DFT results

CGeSi$_2$(11$\bar{2}$0) surface (P3m1, no. 156), 3.5 Å thick film | DFT-PBE | surface formation energy 0.62 J/m2
TaNb3C4 (Pm-3m) | DFT-PBE | density ρ 9.367 g/cm3 | mean nearest-neighbor separation 2.241 Å | lattice parameter a 4.481 Å | avg. distance from Ta to its 6 NNs 2.241 Å | avg. distance from Nb to its 6 NNs 2.241 Å